At the PET-MAD-S 1.6 (machine-learned potential) level, monoclinic ordered Ta₀.₅Nb₀.₅P (space group Pc) shows an aggregate shear-wave velocity VS of 3.362 km/s and a Debye temperature from elastic constants of 442.6 K. According to PBE0@PBE, orthorhombic ordered SnS₀.₅Se₀.₅ (space group Pmc2₁) has a calculated band gap of 1.66 eV.